DFT results

DFT-HSE06 gives CdAlInGeSbAs3 in P1 an electron effective mass m* of 0.05 m0. DFT-HSE06 predicts that Rb2GaF5 in P4/mmm has an electron effective mass m* of 0.56 m0. DFT-r2SCAN gives CdPb4Se5 in R-3m, no. 166 (remark: doubtful) an electron effective mass m* of 0.16 m0. DFT-r2SCAN gives PbK2SeTe in P2_1/m, no. 11 an electron effective mass m* of 0.40 m0. DFT-PBEsol predicts that ZnAgCuGeS4 in I-4, no. 82 has an electron effective mass m* of 0.09 m0. DFT-HSE06 gives VNbNiO6 in P1, no. 1 (remark: doubtful) an electron effective mass m* of 2.38 m0. DFT-r2SCAN predicts that Li4BaSb2 in R-3m has an electron effective mass m* of 0.41 m0. DFT (LDA) predicts that Y2Si2Se7 in C2/m, no. 12 (remark: doubtful: the gap is so narrow that the bands may be inverted) has an electron effective mass m* of 0.29 m0. DFT-r2SCAN predicts that InGaS2Te in Cc has an electron effective mass m* of 0.26 m0. r2SCAN-L predicts that Hg2Zn3BeS5Se in Cm, no. 8 has an electron effective mass m* of 0.15 m0. DFT-r2SCAN gives AlNaGeO4 in I-4, no. 82 an electron effective mass m* of 0.45 m0. DFT-PBEsol predicts that Al6As5N in P31m has an electron effective mass m* of 0.13 m0. DFT-PBEsol gives AgTlSnClF5 in P1 an electron effective mass m* of 0.79 m0. DFT-PBEsol predicts that Be2Cd2SSe3 in Amm2, no. 38 has an electron effective mass m* of 0.16 m0. BEEF-vdW gives NiC2N2SeS in Cm, no. 8 (remark: doubtful) an electron effective mass m* of 1.61 m0. DFT (LDA) gives BeRb4P2 in R-3m, no. 166 an electron effective mass m* of 0.28 m0. DFT-r2SCAN predicts that SrSbH in R3m, no. 160 has an electron effective mass m* of 0.35 m0. AK13 predicts that PbSrO2 in Pmc2_1, no. 26 has an electron effective mass m* of 0.43 m0. HSE06+D3(BJ) predicts that W3MoS4O4 in Pm has an electron effective mass m* of 0.54 m0. DFT-r2SCAN predicts that AgBi2Sc3Se8 in R3m, no. 160 (remark: doubtful) has an electron effective mass m* of 1.04 m0. r2SCAN+D3(BJ)-ATM predicts that Al5NPAs3 in Cm, no. 8 has an electron effective mass m* of 0.46 m0. MVS gives SnRaCl3F3 in P1, no. 1 an electron effective mass m* of 0.68 m0. DFT-PBEsol gives BaSrZr2O6 in Imm2 an electron effective mass m* of 0.66 m0. DFT-r2SCAN gives Ga2CaSiN4 in I-42m, no. 121 an electron effective mass m* of 0.24 m0. DFT-HSE06 gives SnZnSbP in Cc, no. 9 an electron effective mass m* of 0.06 m0. DFT-r2SCAN gives Ag3SbSe3 in R3c, no. 161 an electron effective mass m* of 0.40 m0. DFT-r2SCAN predicts that Ag2HgGeS2Se2 in Fmm2 (remark: doubtful: the gap is so narrow that the bands may be inverted) has an electron effective mass m* of 0.05 m0. DFT-PBEsol predicts that LiRbGeF6 in P312, no. 149 has an electron effective mass m* of 0.70 m0. DFT-PBEsol gives HfCs2Se3 in Cmcm, no. 63 an electron effective mass m* of 0.49 m0. DFT-HSE06 predicts that CrGeF6 in R-3 has an electron effective mass m* of 0.66 m0. vdW-DF2 gives AlLaCO in P6_3mc, no. 186 an electron effective mass m* of 0.64 m0. DFT (LDA) gives AlZn2AgSe2S2 in Fmm2, no. 42 an electron effective mass m* of 0.15 m0.